Calculated properties

Task: estimate the r2SCAN result for interstitial Sn in amorphous W₃₉Si₂₃N₃₈ (largest-void insertion with ionic relaxation, mean of the per-site values) (remark: a learned potential made the glass).
Answer: Bader charge of Sn (at rest) 0.94 e, Bader volume of Sn (at rest) 18.4 Å³, magnetic moment of Sn (at rest) 0 μB and distance from Sn to its nearest atom (at rest) 2.13 Å

Task: estimate the rev-vdW-DF2//r2SCAN+rVV10 result for the ligand transfer F* + BI3 → I* + BFI2, which hands I to a top Si atom (originally bonded to 3 O and 1 F) on α-cristobalite SiO₂(101) with 4.9 F atoms per nm² (1.63 nm² surface cell) (remark: r2SCAN+rVV10 missed its lab check on barriers).
Answer: activation barrier (from the adsorbed state) 1.39 eV, transition-state energy (relative to the separated reactants) 1.06 eV, reverse barrier (from the adsorbed products) 1.43 eV and overall barrier (largest rise from any state to a later one, desorption included) 1.39 eV

Q: What does PBEsol ΔSCF on r2SCAN+rVV10 geometries give for a C atom (in C7H9; bonded to 3 C, and to Ir of the surface) of the adsorbed product of the step Ru(EtCp)2 → Ru(EtCp)* + EtCp* on uncovered (111) face of iridium (adsorbed at an areal density of 0.98/nm²) (remark: its lab check passed, but had no case like this; the product may have lower forms)?
A: The core-level C 1s binding energy (from the Fermi level, calibrated to one measured line) is 284.50 eV.

Task: estimate the rev-vdW-DF2//r2SCAN+rVV10 result for the reaction Cu(Me2amd)* → Cu vacancy + Cu(Me2amd)(g) (Me2amd = N,N'-dimethylacetamidinate) at a top Cu atom (originally bonded to 3 Cl) on (110) CuCl surface (1.60 nm² surface cell) (remark: not checked against measurements; the whole slab distorted, so it may not be the real surface).
Answer: desorption energy of the etch product 3.53 eV

Task: estimate the RPBE on r2SCAN geometries result for silver diffusion by exchange with a vacancy in Hf (space group P6₃/mmc, hexagonal) (occupying the Hf lattice site, associated with a missing Hf atom) (remark: the same calculation in r2SCAN missed its lab check on differences between solutes).
Answer: activation energy of diffusion with equilibrium vacancies 3.04 eV and activation energy of diffusion at a fixed vacancy concentration 0.80 eV

Task: estimate the CCSD(T)//ωB97X-D3(BJ) result for dissociative ionization of gaseous WF₄(OH) to WF₄⁺ + OH + 2e⁻ by electron impact (remark: not checked against measurements).
Answer: thermochemical threshold energy at 0 K 13.00 eV

Q: What does r2SCAN+rVV10 give for w-GaN with 8.33% P on the anion sublattice (unstrained Ga₄₈P₄N₄₄ supercell)?
A: The mean Bader charge of Ga is 1.61 e, the mean Bader charge of N is -1.65 e and the mean Bader charge of P is -1.13 e.

Task: estimate the r2SCAN result for an H atom (neighbours Ga at 1.79 Å (which has 4 O), Zn at 1.99 Å (3 O), In at 2.07 Å (4 O); nearest O at 2.47 and 2.56 Å; H at 2.28 Å) at an O vacancy holding two H (charge +2; as one H on metal and a hydroxyl; the missing O was bonded to 1 In, 2 Ga and 1 Zn; nearest metals Ga at 1.7 Å, Zn at 2.0 Å, In at 2.2 Å, Ga at 2.9 Å and In at 3.8 Å) in amorphous In-Ga-Zn-O (In:Ga:Zn = 2:1:1) (remark: such values missed their lab check, which had only other elements; a learned potential made the glass).
Answer: quadrupole coupling C_Q of ²H -0.027 MHz and field-gradient asymmetry η 0.29

Q: What does LAK on r2SCAN geometries give for an In atom (bonded to 5 O; 3.29 Å from the defect) at interstitial H (charge +1; as a hydroxyl; nearest metals Zn at 2.2 Å, Zn at 2.4 Å, Zn at 2.4 Å, Zn at 2.5 Å and Zn at 3.2 Å) in amorphous In-Ga-Zn-O (In:Ga:Zn = 2:1:3) (remark: such values missed their lab check, which had only other elements; a learned potential made the glass; includes a lasting rearrangement of the glass)?
A: The quadrupole coupling C_Q of ¹¹⁵In is -259 MHz.

Q: What does ωB97M-V/C-PCM//B3LYP-D4 give for Ta–O bond cleavage in TaO(OH)₂-OTaO(OH)₂ (a cluster model of Ta₂O₅) by HF₂⁻ in aqueous solution (6 extra explicit H2O, [etchant] = 1 M, incoming ligand coordinates to the metal first) (remark: this method missed its lab check; no saddle was found, so a constrained structure stands in for it; includes the metal's uptake of water; the metal may hold too few waters; forms with a further bridge, which can be much lower, were left out)?
A: The Gibbs energy of the fourth transition state relative to the separated reactants (Ta-O breaks, 25 °C) is -146.5 kJ/mol.

Q: What does r2SCAN give for the arsenic-phosphorus pair (As_Te–P_Te) in CdTe (charge +1, Cs symmetry, local vibrational mode: the highest of 4, mainly a stretch of As-P)?
A: The share of the mode's kinetic energy (on the defect's P) is 0.76, the share of the mode's kinetic energy (on an As 2.31 Å from the defect's P) is 0.22 and the angle of the motion from a ⟨111⟩ direction (for the defect's P) is 17 degrees.

Task: estimate the harmonic transition-state theory on r2SCAN+rVV10//rev-vdW-DF2 result for the reaction HCOOH* → HCO* + OH* on Ru(0001) precovered with 1.3 cod per nm² (1.59 nm² cell, cod: 1,5-cyclooctadiene) (remark: the same calculation in rev-vdW-DF2 missed its lab check on clean surfaces' barriers).
Answer: log10 of the forward rate constant in s⁻¹ (200 °C) 10.9, log10 of the forward rate constant in s⁻¹ (300 °C) 11.1, log10 of the forward rate constant in s⁻¹ (400 °C) 11.2 and log10 of the backward rate constant in s⁻¹ (300 °C, per site at unit coverages) 5.8